First-principles data

monoclinic ordered In0.4Al0.6N (C2/m), +2% equibiaxial strain in (001) by vdW-DF3-opt1 → calculated smallest valence-to-conduction band gap at the same k-point 1.879 eV
tetragonal Ni4Au5 (I4/mmm) by mBEEF (remark: doubtful) → spin polarisation near the Fermi level -59.86 %
monoclinic Al5Te6 (C2/m) by PBEsol → lowest zone-center optical phonon frequency (negative if imaginary) 63.05 cm-1
hexagonal Cu3Ag (P63/mmc) by EAM (force field) → C44 19.92 GPa, Poisson's ratio (Voigt–Reuss–Hill average) 0.428, longitudinal sound speed in the polycrystalline material 3.823 km s⁻¹, isotropic aggregate V_S 1.357 km s⁻¹, θ_D^el 192.4 K
hexagonal Mn3N (P6322) by PBEsol → volume 9.4 A^3/atom
tetragonal Co4InSn2Sb (I4/mmm) by GAM → formation energy from the elements 0.65 eV atom⁻¹
orthorhombic W3Mo4 (Fmm2), uniaxially strained by -1.6% along [001] by MACE-MPA-0 (machine-learned potential) → volume 15.7 A^3/atom
tetragonal MnCoPd2Ni8 (I4mm) by r2SCAN → volume 11.6 A^3/atom
RbAlAsH (P63mc) by MACE-MPA-0+D3(BJ) (machine-learned potential) → volume 22.6 A^3/atom
Pb2SnZnS4 (Pm) by GLLB-SC → calculated smallest valence-to-conduction band gap at the same k-point 2.963 eV
tetragonal dizinc titanate (I4/mmm) by LDA (remark: doubtful: it includes the strain energy of another functional's geometry) → formation energy from the elements -1.99 eV atom⁻¹; vs lab value: Zn2TiO4 (Fd-3m): formation enthalpy -1650 kJ/mol (298 K)
orthorhombic NbCu2 (Immm) by LDA → lowest zone-center optical phonon frequency (negative if imaginary) 141.3 cm-1